Within TASK, an O vacancy with added 2 F near the interface of HfO2/SiO2 on Si(001) (model 2) (0.0 Å below the upper SiO$_{2}$/Si(001) interface (interface 1), in the Si) (remark: one site in one model; shallow levels aren't counted) is found to have a stable charge state throughout the Si band gap of 0.00 e.
a single Fe adatom on monolayer MoTe2 (unreacted with the surface) was studied in HSE06+D3(BJ)//r2SCAN+rVV10 (remark: the same calculation in r2SCAN+rVV10 missed its lab check; an atom lies within the surface), where its single-atom adsorption strength relative to the gas-phase atom (higher = more strongly bound) equals 2.64 eV.
Within HSE06-D3(BJ)//r2SCAN+rVV10, the etch step (*Ge)2(*GeH)Ge(OH) + H2O(g) + H2O(g) → (*Ge)2Ge(OH)2 + *GeH2 + H2O(g) (H2O breaking the Ge-Ge dimer bond, with a second H2O as the proton's relay) on (100)-oriented germanium (2×1 surface, 1 OH + 1 H on each dimer, all OH on one side of the dimer row) (at the Ge coordinated before reaction to one O (1.80 Å) and three Ge (2.44, 2.45, 2.51 Å), the 2.51 Å bond breaking, 1.28 nm² cell) (remark: its k-points omit Γ, so the gap may be too wide) is found to have a calculated thin-slab bandgap (before the etch step, surface states included) of 1.76 eV, an E$_{HOMO}$ (slab, before reaction, vs. vacuum) of -5.31 eV, an E$_{LUMO}$ − E$_{vac}$ of the slab before reaction of -3.55 eV, a calculated electronic gap of the thin product slab (surface states included, no gas-phase products present) of 1.83 eV, a position of the slab's highest occupied electronic level after the step and loss of any gaseous product (vacuum level set to zero) of -5.25 eV and a vacuum-referenced energy of the slab's lowest unoccupied state after reaction and desorption of any volatile product of -3.42 eV.
Within LAK on r2SCAN geometries, O-substituted 4H-SiC (P63mc, 6.25% of Si atoms replaced, dopant density 3.0×10²¹ cm⁻³) (neutral dopant in a periodic supercell, quasi-cubic site with 4 C neighbors, undoped r2SCAN lattice parameters, C$_{s}$ site symmetry, without SOC) (remark: not checked against measurements; the structure may be peculiar to so small a cell; another form is close in energy, and other methods may prefer it) is found to have a doping-induced conduction band edge shift (aligned at the host cores) of 0.268 eV, a CBM spectral weight of 82 % and an O contribution to the conduction band minimum of 2.0 %.
CH$_{3}$* on CO-precovered Si-terminated t-MoSi$_{2}$(112) (9.7 CO per nm²) (periodic surface cell of 1.24 square nanometres) was studied in rev-vdW-DF2 (remark: the surface itself rearranges; the layer rearranges into a higher form than its reference, and a lower one may exist; an adsorbed state may be short-lived; the layer has a lower arrangement that the search missed; may include a further rebuilding of the surface), where its smallest bond length between C of the adsorbate and Si of the surface equals 1.90 Å and its intramolecular C–H bond length of the adsorbed species equals 1.10 Å.
Within r2SCAN, an O atom (bonded to 1 In and 3 Zn; 3.06 Å from the defect) at an O vacancy (charge +2; the missing O was bonded to 2 In and 2 Zn; nearest metals In at 2.4 Å, Zn at 2.5 Å, Zn at 2.7 Å, In at 2.8 Å and Zn at 2.9 Å) in amorphous In-Zn mixed oxide with a molar In-to-Zn ratio of 1:2 (remark: not checked against measurements; a learned potential made the glass; includes a lasting rearrangement of the glass; without the cell's charged background, about 0.2 eV higher per unit of positive charge; with the core hole its sign may differ) is found to have an initial-state oxygen 1s core-electron binding energy minus its mean value in the film without defects of 0.31 eV and a defect-induced initial-state shift in the O 1s binding energy of the same atom of 0.14 eV.
A surface O atom (bonded to Si, and to Si of the adsorbate; 0.4 Å below the adsorbate-free surface's top heavy atom) beside the adsorbed product of the step O-SiMe(OMe)2* + H2O → O-SiMe(OH)(OMe)* + MeOH (earlier: SiMe(OMe)3 binds at O-H and loses OMe as MeOH) on SiO$_{2}$ (amorphous, 4.1 surface OH per nm²) (coverage 0.69 × 10¹⁴ cm⁻²) was studied in r2SCAN on r2SCAN+rVV10 geometries (remark: one small patch, and a learned potential made the glass; the surface is metastable, as it has a lower form; the product may have lower forms), where its Bader charge on O in the ground state equals -1.62 e and its Q$_{Bader}$ of O (final state, incl. core-hole charge) equals -0.90 e.
Within TASK, an O vacancy plus F close to the interface between SiO$_{2}$ and a polar face of GaN (a-SiO$_{2}$/GaN(0001) Ga-face, interface 1, 1.2 Å into the a-SiO$_{2}$) (remark: one site in one model; a metastable level in HSE06; includes a wider rearrangement of the stack; the same calculation in HSE06 missed its lab check) is found to have a defect transition level (0/-1) above E$_{V}$ of GaN of 2.30 eV.
The reaction I* + H* → HI(g) (recombinative desorption) at neighbouring atoms of two dimers in one row (Ge-I and Sn-H) on otherwise H-covered Ge(001)-2×1 (2.56 nm² cell) was studied in r2SCAN+rVV10 (remark: this method missed its lab check on barriers; no saddle was found), where its reaction barrier equals 2.26 eV.
Within r2SCAN-D4//ωB97X-D3(BJ), the gas-phase protolysis NiH(tmeda)Cl + H2 → NiH2(tmeda) + HCl (tmeda: tetramethylethylenediamine) (remark: the same calculation in ωB97M-V missed its lab check on activation energies; the saddle lies below the separated products; a ground state's spin is unsure) is found to have a ΔH‡(298 K) relative to separated reactants on the singlet surface of 49.3 kJ mol⁻¹.
An ordered monolayer of the amine C12H27N (R-NH2 → RNH2*, R = dodecyl) on bare Au(111) was studied in rev-vdW-DF2 (remark: not checked against measurements; without the herringbone reconstruction; a small difference, which magnifies errors), where its differential reaction energy per molecule from 3.92 to 4.58 molecules/nm² (negative = favorable) equals -1.1 eV.
Within r2SCAN, a Ta interstitial defect in rhombohedral lanthanum aluminum oxide (space group R$\bar{3}$c) (remark: the spin is unsure; a lower state may be missing; the guest may have taken a host atom's site) is found to have a number of unpaired spins in charge state +5 of 0.0 and a number of unpaired spins in charge state +4 of 1.
The band of the antisymmetric N-C stretch of CH3 bonded to N (the higher in wavenumber of 2 such; one mode per cell) at the reacting site after the step SiMe2(NMe2)2 → SiMe2(NMe2)* + NMe2* on clean alpha-Al$_{2}$O$_{3}$ (0001) (slab model with a cell area of 1.4 nm²) was studied in r2SCAN+rVV10 (remark: such values missed their lab check in r2SCAN+rVV10; other bonds also changed, which the equation doesn't show; the product may have lower forms), where its harmonic frequency ω equals 1190 1/cm and its harmonic wavenumber ν̃ of the deuterated analogue (D instead of H) equals 1183 1/cm.
wurtzite AlN:O with 6.25% anion-site substitution and 2.08% of cation sites vacant for charge compensation ((0001) film at 0% biaxial strain, Al47N45O3 cell, uniform polarization reversal through the layered hexagonal structure) was studied in r2SCAN+rVV10, where its volume per cation site at the transition state equals 18.26 Å3, its c/a ratio at the transition state equals 1.411 and its calculated band gap E$_{g}$ (at the transition state) equals 4.3 eV.
Within HSE06, Ga-site Zn adjacent to Ga-site Sn in β-gallia (+1 charge state, S = 1/2, on a 4-fold coordinated Ga site (mean Ga–O distance 1.84 Å) and a 6-fold one (mean Ga–O distance 2.00 Å), near-Cs symmetry) is found to have a net spin magnetization summed over all Ga sites of -0.02 electrons, a net spin magnetization summed over all O sites of 1.00 electrons, a net spin magnetization summed over all Sn sites of 0.00 electrons and a net spin magnetization summed over all Zn sites of 0.02 electrons.
Within r2SCAN molecular dynamics, the recoil ejection of Hf from the surface of amorphous HfO2 with 6.7 OH per nm², then modified (OH replaced by Cl: 1.7 per nm²) (kick along the outward normal to the Hf atom, which has 6 Hf-O and 1 Hf-Cl bonds to the surface and lies 3.57 Å below the highest atom, 1.19 nm² cell at 0 K) (remark: not checked against measurements; a learned potential made the glass) is found to have an estimated asymptotic outward kinetic energy of HfCl(OH)$_{3}$ for an initial recoil energy of 21.13 eV of 6.44 eV and an estimated asymptotic outward kinetic energy of HfCl(OH)$_{3}$ for an initial recoil energy of 35.14 eV of 14.72 eV.
Within r2SCAN, N substituting for Si at the C core of a 30° Shockley partial in carborundum (space group F$\bar{4}$3m) (Burgers vector 1/6⟨112⟩, line along ⟨110⟩, glide plane (111), core structure: glide set, with its core atoms paired along the line, one defect per 12.3 Å of line) (remark: this method missed its lab check in Si) is found to have an E$_{b}$ to the dislocation (E$_{b}$ > 0 attractive), E$_{F}$ − E$_{VBM}$ = 0.49 eV of 0.95 eV and an E$_{b}$ to the dislocation (E$_{b}$ > 0 attractive), E$_{F}$ − E$_{VBM}$ = 1.72 eV of 1.82 eV.
B on Ga's site next to F on N's site in wurtzite GaN (space group P63mc) (charge +1, spin 1/2, about C1 symmetry, nucleus: N with 4 Ga at 1.93 to 1.95 Å, 1.95 Å from the atom with the most spin) was studied in HSE06 (remark: this charge is never the stable one), where its local p-channel spin population (PAW-sphere projection) equals 0.041 electrons.
Within rev-vdW-DF2//r2SCAN+rVV10, the etch step CF3I(g) → CF3 (on 1 O) + I (on 3 In) (CF3I breaking its C-I bond) on clean (111) face of In$_{2}$O$_{3}$ in the bixbyite structure (lateral cell size: 1.78 nm²) (remark: not checked against measurements) is found to have an activation energy from the adsorbed state of 1.26 eV, a ΔE$_{TS}$ vs. isolated reactants of 0.53 eV, an energy barrier for the reverse reaction of 3.75 eV and a largest energy rise from any state to a later one on the reaction profile (overall barrier) of 1.26 eV.
Within CCSD(T)//ωB97X-D3(BJ), the formation of CuH(CH$_{3}$)I from CuI and CH$_{4}$ by gas-phase oxidative addition (remark: the same calculation in ωB97M-V missed its lab check on activation energies; a large T1 diagnostic; its basis overbinds saddles with such heavy atoms, so the barrier is probably too low) is found to have a ΔH‡(298 K) relative to separated reactants on the triplet surface of 357.7 kJ mol⁻¹.
Rh on Ta's site in rock-salt TaC (space group Fm-3m) was studied in r2SCAN (remark: not checked against measurements), where its V$_{rel}$ equals -0.6 Å3, its strain derivative of the formation energy under tensile biaxial strain in the (001) plane equals 22 meV/% and its slope of defect formation energy vs. axial tensile strain, uniaxial stress in the [100] direction equals 9 meV/%.
Within HSE06 on r2SCAN geometries, an O atom (bonded to 2 In and 2 Ga at 1.88 to 2.27 Å) in amorphous In-Ga mixed oxide with a molar In-to-Ga ratio of 1:2 (pristine, quenched model 4) (remark: such values missed their lab check; a learned potential made the glass) is found to have a nuclear quadrupole coupling constant C_Q of ¹⁷O of 1.72 MHz.
TaCl$_{5}$ adsorbed on the clean AlN(10$\bar{1}$0) surface (molecular adsorption, coverage 1.08 nm⁻²) was studied in r2SCAN+rVV10 (remark: partly dissociated, with a bond stretched by over 18%; at best metastable, as a reacted form is lower in r2SCAN+rVV10), where its slab deformation energy equals 2.92 eV, its adsorbate contribution to the deformation energy equals 5.92 eV, its interaction energy between the distorted adsorbate and distorted surface equals -14.45 eV, its nonlocal dispersion component of E$_{ads}$ equals -0.70 eV, its adsorption-induced change in zero-point energy equals 0.04 eV and its highest harmonic ν̃ of the adsorbate equals 482 1/cm.
An O atom (bonded to 2 Ga and 2 Zn; 3.64 Å from the defect) at interstitial H (charge -1; as a hydroxyl; nearest metals Zn at 2.4 Å, Zn at 2.5 Å, Zn at 2.6 Å, Zn at 2.6 Å and Ga at 3.2 Å) in amorphous Ga-Zn mixed oxide with a molar Ga-to-Zn ratio of 1:2 was studied in HSE06 on r2SCAN geometries (remark: such values missed their lab check; a learned potential made the glass; metals trap two of the electrons, and in HSE06 such forms are almost never as stable as charge +1; includes a lasting rearrangement of the glass), where its nuclear quadrupole coupling constant C_Q of ¹⁷O equals 3.28 MHz.